1. wurtzite AlN in P63mc, interstitial H next to interstitial N, charge 0, atom: Al with 5 N at 1.87 to 2.10 Å, 1.9 Å from the defect: r²SCAN Bader charge of Al (ground state) 2.42 e, change in the Bader charge of Al (from the perfect crystal) 0.02 e
2. bare α-Al2O3(0001), surface Al atom (bonded to 3 O, and to O of the adsorbate; 0.3 Å above the adsorbate-free surface's top heavy atom; one of 3 alike) beside intact adsorbed Ti(OiPr)4, coverage 0.73 per nm²: r2SCAN on r2SCAN+rVV10 geometries Bader charge of Al (ground state) 2.47 e, Bader charge of Al (with the core hole, counting its charge) 2.96 e, range of the initial-state Al 2p3/2 shifts over the like atoms (highest less lowest) 0.18 eV